Simulation summary

V4ZrS5Se5 [No. 156] by r2SCAN+D3(BJ) → calculated density 4.742 g/cc, average distance from each atom to its closest neighbor 2.454 Å, a-axis lattice constant 3.423 Å, c-axis lattice parameter 29.33 Å, average V-site bond length (6 nearest neighbors) 2.445 Å
In2SnTe5 [P1] by PET-MAD-S 1.6 (machine-learned potential) → lowest ω_opt(Γ) (< 0 if imaginary) 32.47 cm-1
Rb2AuCuSe2 [No. 12] by DFT (PBEsol) → atomic volume 33.5 A^3/atom
BaSrAu4Ag2Zn4 [C2/m], at 1.5 GPa by r2SCAN+SOC → electronic DOS in a window of about ±0.4 eV centered on the Fermi energy 0.330 states/eV per atom
Sn2CuIn [No. 123] by hybrid DFT (HSE06) → electronic DOS in a window of about ±0.2 eV centered on the Fermi energy 0.322 states/eV per atom
MgZn2SeTe2 [No. 156] by DFT (r2SCAN) → direction-averaged hole mass mh (harmonic mean) 0.290 m₀
BaLaAg2Sb2 [No. 164] by hybrid DFT (HSE06) (remark: doubtful: it includes the strain energy of another functional's geometry) → formation energy -0.89 eV per atom
Mg2RuIn [No. 44] by DFT (PBEsol) → formation energy -0.06 eV per atom
NbAl [No. 65] by hybrid DFT (HSE06) → electronic DOS in a window of about ±0.2 eV centered on the Fermi energy 0.316 states/eV per atom, Fermi velocity averaged over the Fermi surface 7.177 10⁵ m/s
BaSi4O9 [No. 188] by DFT (r2SCAN) → computed E_gap 5.05 eV
TaPt2SeS4Te [No. 8] by HSE06+D3(BJ) → electronic DOS in a window of about ±0.4 eV centered on the Fermi energy 0.163 states/eV per atom, mixing energy relative to TaPt2Se5Te and TaPt2S5Te in the Cm structure -21.63 meV atom⁻¹
SrLa [No. 164] by r2SCAN-L → electronic DOS in a window of about ±0.2 eV centered on the Fermi energy 1.504 states/eV per atom
AlBNP [No. 156], -0.75% biaxial strain in the (0001) plane by PET-OMAD-S (machine-learned potential) → strain energy 1.641 meV atom⁻¹, average of the two in-plane principal stresses (tension taken as positive) -3.131 GPa
Sn4GeS5 [No. 79] by SOGGA11 → computed minimum direct band gap 0.464 eV
CaMgLuWO6 [No. 8], on the lattice of CaMgScWO6 by DFT (PBEsol) → electronic DOS in a window of about ±0.2 eV centered on the Fermi energy 0.487 states/eV per atom
NbAu2 [P6/mmm], at 12 GPa by hybrid DFT (HSE06) → electronic DOS in a window of about ±0.2 eV centered on the Fermi energy 0.213 states/eV per atom, Fermi velocity averaged over the Fermi surface 7.854 10⁵ m/s